## La$_2$FeZnC (No. 123), Cd on the Zn site, substituted fraction x = 1/6
MGGAC results
spin polarisation in the vicinity of the Fermi level: 0.89 %
net spin magnetic moment per cell: 8.822 Bohr magnetons
maximum atom-resolved spin moment: 2.375 Bohr magnetons

## cubic BaFeO3 (Pm-3m)
DFT-HSE06 results
remark: doubtful
spin polarisation in the vicinity of the Fermi level: 95.99 %